DFT results

| Compound | Symmetry | Case | Method | Remark | Dipole moment per step-edge period μ$_{step}$ (positive for a work function decrease) [D] |
|---|---|---|---|---|---|
| Ru | P6$_3$/mmc | ledge along [1$\bar{2}$10] characteristic of vicinal planes tilted towards (10$\bar{1}$0) from the (10$\bar{1}$1) face, unreconstructed, terrace ending in a close pair of planes, one layer high, from the vicinal (30-32) surface with terraces 13.4 Å wide, second lowest-energy edge termination in PBEsol, whose least coordinated atom is Ru with 6 neighbours | RPBE on rescaled PBEsol geometries | such dipoles came out smaller than the few measured ones | 0.285 |
| NiAl | Pm$\bar{3}$m | step running parallel to [010] on Al-terminated (100) terraces, unreconstructed, one layer high, from the vicinal (301) surface with terraces 8.6 Å wide, lowest-energy edge termination in PBEsol at midway chemical potentials, whose least coordinated atom is Al with 8 neighbours, with 0.5 fewer Al atoms per period than the crystal and its terraces would have | LDA on rescaled PBEsol geometries | such dipoles came out smaller than the few measured ones | -0.165 |
| Rh | Fm$\bar{3}$m | open ledge with line direction [11$\bar{2}$] on the (111)-oriented surface, unreconstructed, one layer high, from the vicinal (354) surface with terraces 10.7 Å wide | r2SCAN+rVV10 on rescaled PBEsol geometries | run without spin, though a magnetic state lies lower; such dipoles came out smaller than the few measured ones | 0.379 |
| TiN | Fm$\bar{3}$m | square-microfaceted, densely packed step (type A) on the (111) surface, terminated by N atoms,, unreconstructed, one layer high, from the vicinal (113) surface with terraces 4.3 Å wide, second lowest-energy edge termination in PBEsol at midway chemical potentials, whose least coordinated atom is Ti with 3 neighbours, with 1.3 fewer N atoms per period than the crystal and its terraces would have | RPBE on rescaled PBEsol geometries | such dipoles came out smaller than the few measured ones | 1.449 |
| Cu | Fm-3m | step along [001] on the (110) surface, unreconstructed, one layer high, from the vicinal (430) surface with terraces 8.8 Å wide | GGA-PBEsol | rough, as it depends on the slab's thickness; such dipoles came out smaller than the few measured ones | 0.023 |